First-principles data

MACE-MPA-0 (machine-learned potential) gives Sb on the Nb site ($\mathrm{Sb_{Nb}}$) in rock-salt NbC (1-in-16 replacement) a substitution energy of 5.66 eV.

optB88-vdW gives Fe substituting for Ti in 1T-TiS2 in P-3m1 (1 in 9) (remark: doubtful: it includes the strain energy of another functional's geometry) a substitution energy of 3.68 eV.

MACE-MPA-0 (machine-learned potential) predicts that Ta substituting for Y in Y2RuNi in P4/mmm (1 in 16) has a substitution energy of 0.21 eV.

r2SCAN+rVV10 predicts that Sn on the Mg site ($\mathrm{Sn_{Mg}}$) (4-fold site) in Ba$_{2}$Mg$_{3}$In$_{4}$Al in C222 (1-in-9 replacement) (remark: doubtful) has a substitution energy of -0.25 eV.

SG4 gives Pb on the Al site ($\mathrm{Pb_{Al}}$) (site 1 of 3) in Ni$_{4}$AuAl$_{3}$ in P4/mmm (1-in-12 replacement) a substitution energy of 2.98 eV.

r2SCAN predicts that Si on the Al site ($\mathrm{Si_{Al}}$) (4-fold site) in Hf$_{2}$Zr$_{2}$Al$_{2}$C$_{5}$ in Cm (1-in-6 replacement) has a substitution energy of 0.18 eV.

HSE06 predicts that Al on the Te site ($\mathrm{Al_{Te}}$) in Rb$_{2}$TeCl$_{2}$Br$_{4}$ in I4/m (1-in-4 replacement) (remark: doubtful) has a substitution energy of -2.48 eV.

PET-OMat-S (machine-learned potential) predicts that Pb on the In site ($\mathrm{Pb_{In}}$) (next to 3 As and 1 Sb) in In$_{3}$GaAsSb$_{3}$ in R3m (1-in-12 replacement) has a substitution energy of 0.72 eV.

LDA predicts that Au substituting for Cu in Y2PdCuAl4 in Amm2 (1 in 4) (remark: doubtful: it includes the strain energy of another functional's geometry) has a substitution energy of -1.09 eV.

LDA gives Ga on the Cu site ($\mathrm{Ga_{Cu}}$) in Pt$_{2}$CuAl in P4/mmm (1-in-8 replacement) (remark: doubtful: it includes the strain energy of another functional's geometry) a substitution energy of -0.51 eV.

SG4 predicts that Hf on the Ta site ($\mathrm{Hf_{Ta}}$) (site 1 of 2) in Ta$_{4}$W$_{5}$Mo in P4/mmm (1-in-16 replacement) (remark: doubtful: it includes the strain energy of another functional's geometry) has a substitution energy of 0.65 eV.

rVV10 gives substitutional bismuth on the selenium site (Bi_Se) (site 4 of 4) in trigonal Pt3TeSSe4 in P3m1 (1 in every 16 substituted) a substitution energy of 0.13 eV.

r2SCAN gives As on the P site ($\mathrm{As_{P}}$) (9-fold site) in Mn$_{3}$Ru$_{3}$ZnP$_{4}$ in P$\bar{6}$m2 (1-in-12 replacement) a substitution energy of 0.99 eV.

PBEsol predicts that Zn on the Ga site ($\mathrm{Zn_{Ga}}$) in Ni$_{2}$AuGa in P4/mmm (1-in-8 replacement) has a substitution energy of 0.52 eV.

BEEF-vdW gives As substituting for Ga in B2 CoGa in Pm-3m (1 in 16) (remark: doubtful: it includes the strain energy of another functional's geometry) a substitution energy of 0.98 eV.

PBEsol predicts that Te on the I site ($\mathrm{Te_{I}}$) (site 2 of 3) in La$_{6}$Ge$_{3}$I$_{5}$ in P$\bar{1}$ (1-in-10 replacement) has a substitution energy of 1.02 eV.

PBEsol predicts that Ga on the Sn site ($\mathrm{Ga_{Sn}}$) in CsRbSnI$_{6}$ in F$\bar{4}$3m (1-in-4 replacement) has a substitution energy of 0.63 eV.

optB88-vdW gives vanadium on the W site (next to 2 S and 4 Se) in W$_{3}$ReSSe$_{7}$ in P1 (1-in-6 replacement) (remark: doubtful: it includes the strain energy of another functional's geometry) a substitution energy of -0.67 eV.

LAK gives a Zn dopant on a B site in monoclinic AgBO<sub>2</sub> in No. 12 (1 out of 8) (remark: doubtful: it includes the strain energy of another functional's geometry) a substitution energy of 4.76 eV.

rVV10 gives Al substituting for Mo in W2TiMoTe8 in P1 (1 in 4) a substitution energy of 0.67 eV.

r2SCAN gives Sb on the Al site ($\mathrm{Sb_{Al}}$) in chalcopyrite CuAlS$_{2}$ in I$\bar{4}$2d (1-in-8 replacement) a substitution energy of 3.98 eV.

rSCAN gives Sn on the Al site ($\mathrm{Sn_{Al}}$) in ScW$_{2}$Al$_{4}$ in I4/mmm (1-in-16 replacement) (remark: doubtful: it includes the strain energy of another functional's geometry) a substitution energy of 1.13 eV.

r2SCAN+SOC predicts that Zn on the Mg site ($\mathrm{Zn_{Mg}}$) in MgPb$_{2}$SnS$_{4}$ in P$\bar{1}$ (1-in-4 replacement) (remark: doubtful: the cells may differ in a second way, such as a distortion that only some of them made, so their differences needn't come from the stated change) has a substitution energy of 1.61 eV.

r2SCAN predicts that Au on the Ni site ($\mathrm{Au_{Ni}}$) (12-fold site) in ZrNi$_{12}$ in C2/m (1-in-24 replacement) has a substitution energy of 0.48 eV.

PBEsol predicts that Re on the Mn site ($\mathrm{Re_{Mn}}$) in MnAu$_{2}$Al in P4/mmm (1-in-8 replacement) (remark: not the ground state; doubtful) has a substitution energy of 1.32 eV.

PBEsol predicts that Pb on the Sb site ($\mathrm{Pb_{Sb}}$) in Cu$_{4}$InSb in F$\bar{4}$3m (1-in-4 replacement) has a substitution energy of 0.12 eV.

HSE06 gives As on the P site ($\mathrm{As_{P}}$) in Ag$_{2}$PO$_{4}$ in Fddd (1-in-6 replacement) a substitution energy of 3.96 eV.

r2SCAN predicts that Zn substituting for In in InFeB2O6 in R-3 (1 in 4) (remark: not the ground state) has a substitution energy of 2.43 eV.

PBEsol gives Ge on the Sn site ($\mathrm{Ge_{Sn}}$) in CaSnS$_{2}$ in P4/nmm (1-in-8 replacement) a substitution energy of 0.47 eV.

r2SCAN predicts that N substituting for O (site 1 of 2) in Sc2CoSnO6 in R3 (1 in 24) (remark: doubtful: two programs disagree under PBEsol) has a substitution energy of 4.41 eV.

r2SCAN+D3(BJ) predicts that Se on the Te site ($\mathrm{Se_{Te}}$) (site 1 of 7) in Bi$_{3}$Sb$_{3}$S$_{2}$Te$_{7}$ in P1 (1-in-14 replacement) (remark: doubtful: it includes the strain energy of another functional's geometry) has a substitution energy of -0.31 eV.

r2SCAN predicts that Pt on the Au site ($\mathrm{Pt_{Au}}$) in CaY$_{2}$Au$_{2}$CuIn$_{3}$ in Cm (1-in-6 replacement) has a substitution energy of -0.68 eV.